Crystal; Space group; Theory; Average Fermi velocity [10⁵ m/s]
ScNbMnCo; #99; DFT (PBE); 2.884
As; #221; WC; 16.39